Computed values

1. Pd₂BaP₂ in C2/m, at 3 GPa: PET-OMat-S (machine-learned potential) V/N 19 Å³ per atom
2. infinite-layer SrCuO2 in P4/mmm: PBEsol V/N 13 Å³ per atom